Q: What does PBEsol on rescaled r²SCAN geometries give for Br trapped at a vacancy of Ti in TiAlN2 [No. 141] (Br coordinated by 6 N + 3 Ti + 1 Al, one Al relocated to an Ti site) (remark: not checked against measurements; the small cell strains the interstitial, raising its energy; the lone vacancy reconstructs, with one Al atom moved from its own site to a site of Ti)?
A: The ZPE-uncorrected E_bind(Br_i–vacancy) with attraction taken as positive is 2.43 eV and the Br–vacancy binding energy (relative to interstitial Br, positive for attraction, with r2SCAN ZPE correction) is 2.43 eV.